Simulation summary

formula, space group, theory, electronic DOS in a window of about ±0.2 eV centered on the Fermi energy [states/eV per atom]
TaReS2Se2, P3m1, PBE+D3(BJ), 0.759